Formula; Space group; Functional; Remark; Highest zone-center phonon frequency [cm⁻¹]
PbTiP₂O₈; C2/m; MACE-MPA-0 (machine-learned potential); without LO-TO splitting; 1111